At the DFT (PBEsol) level, the (100) surface of TaFePt2 (space group I4/mmm) (5.7 Å film) shows a D(E) averaged from about 0.2 eV below to about 0.2 eV above E_F of 1.021 states/eV per atom, a spin polarization ratio near the Fermi energy of -17.04 % and a maximum spin magnetic moment on a single atom of 2.996 Bohr magnetons.
At the HISS+SOC level, a Pb₅CdS₆(100) slab (space group C2/m) (film 10.1 angstroms in thickness) shows a calculated lowest direct bandgap of 1.668 eV.
At the HSE12+SOC level, a (110)-oriented film of Sr₄ZnIn (~8 Å thick, outermost In replaced by Ga) shows a D(E) averaged from about 0.2 eV below to about 0.2 eV above E_F of 0.691 states/eV per atom.
At the r2SCAN meta-GGA level, a neutral vacant tungsten site (Va_W) in Nb₃W (space group R-3m) (32-atom host supercell) shows an average outward movement of the atoms coordinating the defect site of -0.062 angstrom and a maximum change in position of a host atom of 0.098 angstrom.
According to PET-OMat-S (machine-learned potential), an arsenic atom occupying a bismuth lattice site (As_Bi) (next to 8 Bi and 4 Ca) in CaLaBi₆ (space group P4/mmm) (1 of 24 replaced) has a ΔE_sub of 0.2 eV.
According to PET-OMat-S (machine-learned potential), ZrTaCoNi3 (space group R3m) has a bulk elastic modulus of 187 GPa.
At the r2SCAN meta-GGA level, Sn2Ge3STe4 (space group Cm) shows a formation energy per atom of -0.1 eV atom⁻¹.
At the DFT (PBEsol) level, a lead atom occupying an aluminum lattice site (Pb_Al) (11-fold site) in delta-Al₃Ni₂ (1 of 18 replaced) shows a ΔE_sub of 1.7 eV.
According to SevenNet-0 (machine-learned potential), a monoclinic Y₂O₃(001) slab (film 5.6 angstroms in thickness) has a surface energy σ of 1.5 J m⁻². As measured, Y2O3 (monoclinic, C2/m) has a mean surface energy of 2.78 J/m² (surface enthalpy).
At the r2SCAN meta-GGA level, KScSe₂ (space group R3m) shows a cell volume per atom of 26 Å^3/atom.
According to DFT (PBEsol), TaRuGe (space group P-6m2) has a D(E) averaged from about 0.2 eV below to about 0.2 eV above E_F of 0.485 states/eV per atom, a mean carrier speed at the Fermi energy of 5.989 10⁵ m/s, a G_Hill of 94.65 GPa, an E_Hill of 251.0 GPa, an elastic stiffness coefficient c11 of 422.0 GPa and an elastic stiffness coefficient c12 of 238.8 GPa.
At the vdW-DF2 level, a neutral vacant zinc site (Va_Zn) (site 2 of 2) in CuZn₂GaSe₄ (space group R3m) (relative to the pure elements, supercell of 32 atoms) (remark: doubtful: it includes the strain energy of another functional's geometry) shows an energy of formation of -0.4 eV.
According to r2SCAN meta-GGA, an antimony atom occupying a selenium lattice site (Sb_Se) in Cu₂CdSiS₂Se₂ (space group Fmm2) (1 of 8 replaced) has a ΔE_sub of 1.9 eV.
According to r2SCAN meta-GGA, MnFeAl (space group P4/nmm) (remark: doubtful: it relaxed to a cell whose proportions differ from the given one's by over 8%) has a cell volume per atom of 12 Å^3/atom.
According to r2SCAN+rVV10, a neutral In-on-P antisite (site 2 of 3) in In2PAs (space group Pm) (24-atom cell, from the pure elements) (remark: doubtful: it includes the strain energy of another functional's geometry) has an energy of formation of 2.2 eV.
At the r2SCAN meta-GGA level, Sr2AuAg3Al4 (space group P-4m2) shows a cell length a of 4.478 angstrom and a cell length c of 10.88 angstrom.
At the r2SCAN meta-GGA level, a Ti₃CrRu₄(110) slab (space group P4/mmm) (film 10.7 angstroms in thickness) shows a D(E) averaged from about 0.2 eV below to about 0.2 eV above E_F of 0.759 states/eV per atom, a spin polarization ratio near the Fermi energy of 20.99 % and a maximum spin magnetic moment on a single atom of 3.248 Bohr magnetons.
At the vdW-DF-C09 level, a LiBaGaP₂(110) slab (space group C2/m) (film 7.6 angstroms in thickness) shows a calculated E_gap of 1.0 eV.
According to PBEsol+D3(BJ), a rocksalt GaP(001) slab (space group Fm-3m) (film 7.6 angstroms in thickness) has a work function φ of 5.0 eV. When GaP (F-43m) is measured, the work function is 4.8 eV.
According to DFT (PBEsol), Ir substituting for Rh in RhCo2Ni3Al6 (space group P4mm) (1 in 4) (remark: doubtful) has a total magnetization of the cell of 1.171 Bohr magnetons.
According to rev-vdW-DF2, neutral aluminum on the gallium site (Al_Ga) (site 2 of 4) in Ga₄Al₂As₅Sb (space group P1) (relative to the pure elements, supercell of 24 atoms) (remark: doubtful: it includes the strain energy of another functional's geometry) has an energy of formation of -0.4 eV.
At the TASK level, a SrPdSb(100) slab (space group I4₁md) (film 11.2 angstroms in thickness) shows a D(E) averaged from about 0.2 eV below to about 0.2 eV above E_F of 0.416 states/eV per atom.
At the PET-OMat-S (machine-learned potential) level, NbFeNi₂ (space group I4/mmm) shows a lowest ω_opt(Γ) (< 0 if imaginary) of 183.8 cm-1.
At the DFT (PBEsol) level, a neutral Sc vacancy in ScBiO3 (space group R-3) (30-atom cell, from the pure elements) shows an energy of formation of 9.9 eV.